Calculated properties

r²SCAN gives a Hᵢ-Sr_Hf pair in ordered Hf₀.₅Zr₀.₅O₂ (Pc, No. 7) (-1 charge state, polar o-phase, Hf and Zr ordered on alternate (001) planes) (remark: such values missed their lab check) an initial-state ΔBE(O 1s) vs. defect-free crystal (single atom at r = 3.1 Å from defect center) of -0.17 eV, an initial-state ΔBE(O 1s) vs. defect-free crystal (single atom at r = 3.2 Å from defect center) of -0.15 eV, an initial-state ΔBE(O 1s) w.r.t. perfect crystal (one atom at r = 3.5 Å from defect center, 3rd highest value of 3 site types at this r) of -0.56 eV, an initial-state ΔE_B(O 1s) w.r.t. perfect crystal (one atom at r = 3.5 Å from defect center, 2nd highest value of 3 site types at this r) of -0.43 eV and an initial-state O 1s core-level binding-energy shift relative to the perfect crystal (single atom 3.5 Å from the defect center, highest value among 3 inequivalent sites at that distance) of -0.15 eV.
r²SCAN gives Hf on La's site next to Zr on La's site in hexagonal La2O3 (P-3m1) (charge 0, on the O site with 4 La at 2.37 to 2.45 Å) (remark: such values missed their lab check) an initial-state ΔBE(O 1s) vs. defect-free crystal (single atom at r = 1.3 Å from defect center) of -0.14 eV, an initial-state ΔBE(O 1s) vs. defect-free crystal (single atom at r = 1.6 Å from defect center) of 0.28 eV, an initial-state O 1s core-level binding-energy shift relative to the perfect crystal, averaged over 2 atoms 2.7 Å from the defect center of 0.20 eV, an initial-state O 1s core-level binding-energy shift relative to the perfect crystal, averaged over 2 atoms 3.1 Å from the defect center of 0.30 eV, an initial-state O 1s core-level binding-energy shift relative to the perfect crystal, averaged over 2 atoms 3.6 Å from the defect center of -0.32 eV and an initial-state O 1s core-level binding-energy shift relative to the perfect crystal, averaged over 2 atoms 3.8 Å from the defect center of 0.31 eV.